Calculated properties

PBE+D3(BJ) gives tungsten disulfide (P6₃/mmc) (biaxial ε∥ = +1%, (0001) plane) an energy relative to the unstrained cell of 3.078 meV/atom and a mean in-plane stress, positive in tension of 2.921 GPa.